CH$_3$C(O)O on the (10-11) surface of ruthenium was studied in rev-vdW-DF2, where its net Bader charge on the adsorbate equals -0.55 e, its work function change on adsorption (one adsorbate per 0.93 nm²) equals -0.65 eV and its highest harmonic wavenumber of the adsorbate equals 3073 cm-1.
Within harmonic transition-state theory on r2SCAN+rVV10//rev-vdW-DF2, CHCHCHCHCH* → CHCHCH* + C$_2$H$_2$* over the Si-terminated (011) facet of RhSi (MnP-type structure, b < a < c) (remark: the same calculation in rev-vdW-DF2 missed its lab check on barriers) is found to have a log10 of the forward rate constant in s⁻¹ (200 °C) of -0.6, a log10 of the forward rate constant in s⁻¹ (300 °C) of 1.9, a log10 of the forward rate constant in s⁻¹ (400 °C) of 3.6 and a log10 of the backward rate constant in s⁻¹ (300 °C, per site at unit coverages) of 0.1.
gaseous BCl3(NH3)⁺ (doublet, cation of: amminetrichloroboron) was studied in ωB97X-D3(BJ), where its shortest B-Cl distance (center to ligand) equals 1.746 Å, its longest B-Cl distance (center to ligand) equals 1.871 Å, its B-N distance equals 1.585 Å, its smallest Cl-B-Cl angle equals 85 degrees, its largest Cl-B-Cl angle equals 119 degrees and its smallest Cl-B-N angle equals 110 degrees.
single Ru atom on freestanding pristine monolayer 1T-PtSe$_2$ (at the top of the penetration barrier) was studied in r2SCAN+rVV10, where its deformation energy of the sheet equals 2.83 eV.
A surface Si atom (bonded to 2 Si and 3 Ti, and to O of the adsorbate; 0.1 Å above the adsorbate-free surface's top heavy atom) beside reacted N2O (split into N2 (on Ti) and O (on Si and Ti)) on clean C54 TiSi$_2$(001) surface (surface coverage 0.64 nm⁻²) was studied in r2SCAN ΔSCF on r2SCAN+rVV10 geometries (remark: its lab check passed, but had no case like this; the thin slab distorts; the surface is metastable, as it has a lower form; other products may be lower), where its core-level Si 2p3/2 binding energy (from the Fermi level, calibrated to one measured line) equals 99.77 eV, its core-level Si 2p3/2 binding-energy shift (relative to the substrate's own line) equals 0.80 eV, its initial-state part of the Si 2p3/2 shift (relative to the substrate's own line) equals 0.70 eV and its final-state (screening) part of the Si 2p3/2 shift (relative to the substrate's own line) equals 0.10 eV.
A Ga atom (with a share of the trapped electrons; neighbours O at 1.85, 1.87 and 1.95 Å; nearest metal In at 2.56 Å; 1.63 Å from the defect) at an O vacancy (charge 0; the missing O was bonded to 1 In, 2 Ga and 1 Zn; nearest metals Ga at 1.6 Å, In at 1.7 Å, Ga at 2.1 Å, Zn at 2.5 Å and Zn at 3.6 Å) in amorphous 1:2:1 indium-gallium-zinc oxide was studied in LAK on r2SCAN geometries (remark: such values missed their lab check; a learned potential made the glass), where its quadrupole coupling C_Q of ⁷¹Ga equals 26.8 MHz and its field-gradient asymmetry η equals 0.52.
Within r2SCAN-D4//ωB97X-D3(BJ), the gas-phase electron-impact dissociative ionization e + As(NH$_2$)$_3$ → As(NH$_2$)$_2$⁺ + NH$_2$ + 2e (remark: not checked against measurements) is found to have a thermochemical threshold energy at 0 K of 9.18 eV.
Within RPBE, Cu_6 cluster on the clean Ti-terminated TiN(111) surface (unreacted with the surface) (remark: the same calculation in r2SCAN+rVV10 missed its lab check; a larger cell may hold a lower, longer shape; the slab's magnetism may be an artefact) is found to have an energy of the heaped or upright form less the flat-lying form of 1.04 eV.
Within HSE06 on r2SCAN geometries, an O atom (bonded to 3 In and 1 Zn; 2.95 Å from the defect) at interstitial H (charge -1; as a hydroxyl; nearest metals Zn at 2.4 Å, Zn at 2.5 Å, Zn at 2.5 Å, Zn at 2.5 Å and Zn at 2.6 Å) in a-InZnO (In:Zn = 1:5) (remark: such values missed their lab check; a learned potential made the glass; it may ionize in a larger cell; metals trap two of the electrons, and in HSE06 such forms are almost never as stable as charge +1) is found to have a quadrupole coupling C_Q of ¹⁷O of 3.46 MHz.
Within r2SCAN, vacancy-mediated migration of Si in rhodium in Fm-3m (on the Rh sublattice, in a pair with one Rh vacancy) (remark: not checked against measurements) is found to have a migration barrier (in all three dimensions) of 1.15 eV, a top of the highest hop in which the guest moves (above the lowest guest-vacancy pair) of 0.42 eV and a solute-vacancy binding energy (positive if they attract) of 0.11 eV.
oxygen-doped wurtzite AlN (12.5% of the anion sites) with 4.17% compensating cation vacancies (stress-free conditions, Al$_{46}$N$_{42}$O$_6$ computational cell, concerted polarization reversal of the whole cell via the layered hexagonal geometry) was studied in PBEsol (remark: not checked against measurements), where its switching barrier equals 162.4 meV per formula unit and its energy of the reversed state relative to the start, with the dopants left in place equals 0.0 meV per formula unit.
Mo self-diffusion along the metastable form of the coincidence interface of Mo(110) with two sheets of graphene (matched at 16:22 surface cells, rotated by 6.2°, graphene strained by -0.1% and -2.6%) was studied in RPBE+D4 (remark: the same calculation in r2SCAN missed its lab check; an idealized interface; its dispersion energy is unsure; the clean interface may be only metastable), where its activation energy including any defect formation (along [-111]) equals 2.52 eV, its activation energy including any defect formation (along [1-12]) equals 2.52 eV and its activation energy in the easiest direction minus the bulk's equals -2.03 eV.
SiH$_3$ on Si-terminated t-MoSi$_2$(112) (1.24 nm² surface supercell) was studied in RPBE//rev-vdW-DF2 (remark: not checked against measurements), where its mean formation energy per adsorbate (0.8 per nm², against SiH4(g) and H2(g)) equals -0.51 eV, its mean formation energy per adsorbate (2.4 per nm², against SiH4(g) and H2(g)) equals -0.44 eV, its mean formation energy per adsorbate (3.2 per nm², against SiH4(g) and H2(g)) equals -0.41 eV, its mean formation energy per adsorbate (4.8 per nm², against SiH4(g) and H2(g)) equals -0.28 eV, its mean formation energy per adsorbate (5.6 per nm², against SiH4(g) and H2(g)) equals -0.13 eV and its mean formation energy per adsorbate (6.5 per nm², against SiH4(g) and H2(g)) equals 0.02 eV.
Within r2SCAN, an In atom (with a share of the trapped electrons; neighbours O at 2.11 and 2.26 Å; nearest metal Ga at 2.91 Å; 2.31 Å from the defect) at an O vacancy holding one H (charge -1; as H on metal; the missing O was bonded to 1 In, 1 Ga and 2 Zn; nearest metals Zn at 1.9 Å, Ga at 1.9 Å, In at 2.3 Å, Zn at 2.4 Å and Ga at 3.5 Å) in a-InGaZnO$_4$ at a low density of 5.53 g/cm³ (remark: a learned potential made the glass; it may ionize in a larger cell; metals trap two of the electrons, and in HSE06 such forms are almost never as stable as charge +1) is found to have a gain of s electrons in the atom's sphere (relative to the same atom without the defect) of 0.36.
Within RPBE, FeSi-type cobalt monosilicide is found to have a change in relaxed volume from rev-vdW-DF2's of 2.7 %.
Within DD-RSH-CAM, a substitutional Gd impurity at the Ge site in α-germanium telluride in R3m is found to have a distance from the Gd atom to its nearest neighbour, Te (charge +1) of 3.06 Å and a displacement of the Gd atom from the lattice site (charge +1) of 0.31 Å.
Within ωB97M-V/SMD//B3LYP-D4 with 12 explicit outer waters and a learned potential's vibrations, the aqueous conversion of [HfF2(OH)2(H2O)2] (octahedral, singlet) to [HfF2(OH)2(H2O)4] (dodecahedral, singlet) (atom balance closed with H2O(liq)) (remark: not checked against measurements; unsure by about 10 kJ/mol) is found to have a standard Gibbs energy change at 25 °C of 26.0 kJ/mol.
monoclinic (P21/c) ZrO2 with Si on 3.12% of the cation sites and uncompensated vacancies on 3.12% of the O sites (stress-free, one quasi-random Zr31SiO62 cell) was studied in HSE06 on r2SCAN+rVV10 geometries (remark: not checked against measurements), where its highest filled level relative to the polar Pca21 phase's (aligned at the anions) equals -0.01 eV and its lowest empty level relative to the polar Pca21 phase's (aligned at the anions) equals -0.39 eV.
An isolated 1.3 nm thick (100) slab of titanium monosilicide in Pnma (slab of 16 atomic planes cleaved to leave Ti 0.86 Å above the underlying Si plane on each face, conduction along [010] at 300 K) was studied in r2SCAN (remark: not checked against measurements; very sensitive to the Fermi level), where its ballistic conductance per width equals 2.14 G₀/nm, its ballistic conductance per cross-sectional area equals 0.127 ×10¹⁵ S/m², its ratio to the bulk's ballistic conductance per area equals 0.507 and its ratio to the bulk's conductivity (at the same constant relaxation time) equals 0.247.
Within PBE0-D3(BJ)//ωB97X-D3(BJ), the gas-phase dissociative electron attachment e⁻ + PbH4 → PbH3 + H⁻ (remark: not checked against measurements) is found to have a thermochemical threshold energy at 0 K of 2.16 eV.
Within CCSD(T)//ωB97X-D3(BJ), the gas-phase dissociative electron attachment e⁻ + ZrCl(OH) → ZrCl + OH⁻ (remark: not checked against measurements; a ground state's spin is unsure) is found to have a thermochemical threshold energy at 0 K of 4.07 eV.
Within ωB97X-D3(BJ), gaseous POBr3⁺ (doublet, cation of: tribromooxophosphorus) is found to have a largest Br-P-O angle of 114 degrees.
A surface O atom (bonded to H and 2 Hf; 0.3 Å below the adsorbate-free surface's top heavy atom) beside intact adsorbed SF6 on hydroxylated (-111) surface of monoclinic HfO$_2$ with 2.3 terminal and 2.3 bridging OH groups per nm² (surface coverage 0.76 nm⁻²) was studied in PBEsol ΔSCF on r2SCAN+rVV10 geometries (remark: its lab check passed, but had no case like this), where its core-level O 1s binding energy (from the vacuum level of the adsorbate-free surface, calibrated to one measured line) equals 536.34 eV and its core-level O 1s binding-energy shift (relative to the substrate's own line) equals 1.00 eV.
the reaction RuHCl$_3$⁺(g, rearranged) → RuHCl$_2$⁺(g) + Cl(g) was studied in ωB97M-V//ωB97X-D3(BJ) (remark: not checked against measurements; a ground state's spin is unsure), where its dissociation energy at 0 K equals 2.83 eV.
Within PBE0-D3(BJ)/SMD//B3LYP-D4, the aqueous cleavage of the Si-O bond of Si(OSiH3)(OH)2-OSiH3 (a cluster model of SiO2) by water (helped by acetic acid) (3 further explicit waters, etchant at 1 mol/L, associative path) (remark: this method missed its lab check; in ωB97M-V/SMD it lies below a neighboring minimum, so is no barrier from that side) is found to have a Gibbs energy of the second transition state relative to the separated reactants (H transfer, 25 °C) of 71.1 kJ/mol, a Gibbs energy of the third transition state relative to the separated reactants (H transfer, 25 °C) of 70.0 kJ/mol and a Gibbs energy of the fourth transition state relative to the separated reactants (Si-O breaks, 25 °C) of 76.6 kJ/mol.
Within HSE06 ΔSCF on r2SCAN+rVV10 geometries, an N atom (in a molecule with no bond to the surface; bonded to 2 C; accepting an H bond from O) of intact adsorbed pyridine on amorphous SiO$_2$ surface at a coverage of 4.1 OH per nm² (surface coverage 0.69 nm⁻²) (remark: not checked against measurements; one small patch, and a learned potential made the glass; the surface is metastable, as it has a lower form) is found to have a core-level N 1s binding-energy shift (relative to N bonded to 2 C in gaseous pyridine) of 0.40 eV.
Within r2SCAN + Boltzmann transport with a constant mean free path, BaNb7O9 in P4/mmm (r2SCAN structure) (remark: not checked against measurements) is found to have a transverse orbital magnetoresistance Δρ/ρ (averaged over three axes, with field times mean free path at 100 T nm) of 2.0 %, a transverse orbital magnetoresistance Δρ/ρ (averaged over three axes, with field times mean free path at 1000 T nm) of 68 %, a longitudinal orbital magnetoresistance Δρ/ρ (averaged over three axes, with field times mean free path at 100 T nm) of 0.94 % and a longitudinal orbital magnetoresistance Δρ/ρ (averaged over three axes, with field times mean free path at 1000 T nm) of 12 %.
Within rev-vdW-DF2, the Langmuir–Hinshelwood reaction between Mo(NH$_2$)Cl* and H* giving Mo(NH$_2$)* and HCl* on Mo/N-terminated beta-Mo$_2$N(001) (remark: this method puts whole depositions too far uphill; the program warned about an electronic state) is found to have a reaction energy (each species adsorbed separately) of 2.66 eV.
CH$_3$C(C)CH on the (111) surface of iridium was studied in rev-vdW-DF2, where its net Bader charge on the adsorbate equals -0.45 e, its work function change on adsorption (one adsorbate per 1.03 nm²) equals -0.79 eV and its highest harmonic wavenumber of the adsorbate equals 3032 cm-1.
Within HISS + transition-state theory with r2SCAN prefactors, hydrogen interstitial (H_i) in a-In-Ga-Zn-O with In:Ga:Zn = 3:2:1 (averaged over samples) (remark: a learned potential made the glass; the activation energy is too high, to judge by measurements) is found to have a log10 of the defect's diffusivity in cm²/s (at 100 °C, Fermi level at the conduction band minimum, with trapping at charge -1) of -18.9, a log10 of the defect's diffusivity in cm²/s (at 200 °C, Fermi level at the conduction band minimum, with trapping at charge -1) of -15.2, a log10 of the defect's diffusivity in cm²/s (at 300 °C, Fermi level at the conduction band minimum, with trapping at charge -1) of -12.7 and a log10 of the defect's diffusivity in cm²/s (at 400 °C, Fermi level at the conduction band minimum, with trapping at charge -1) of -11.0.
Within PBE0-D3(BJ), the gas-phase reaction Ti(MeCp)(NEt2)3 → Ti(MeCp)(NEt2)2 + NEt2 (remark: not checked against measurements) is found to have a bond dissociation enthalpy at 298 K of 242.6 kJ/mol and a reaction entropy at 298 K and 1 bar of 234 J/(mol K).
Within DD-PBE0 on HSE06 geometries, interstitial F in zinc-blende SiGe in F-43m (an ordered alloy, charge 0, spin 1/2, about Cs symmetry, nucleus: Si with 4 Ge at 2.36 to 2.40 Å, 2.36 Å from the atom with the most spin, mean of 3 alike) (remark: this charge is never the stable one; the isotropic part lacks core polarization) is found to have an isotropic ²⁹Si hyperfine coupling a of -76.9 MHz and an axial ²⁹Si hyperfine coupling b (A∥ = a + 2b) of -2.76 MHz.